Calculated properties

CsCa8Ga8GeTa3Si6O42 (space group P1, #1) by r²SCANh => theoretical density 4.71 g/cm3, E_hull (compound itself excluded from the hull) 36 meV atom⁻¹
titanium dioxide (space group Pbcn, #60) by HSE06 => calculated E_g^dir 3.50 eV [experiment: TiO2 (anatase, I41/amd): smallest direct gap = 3.5 eV]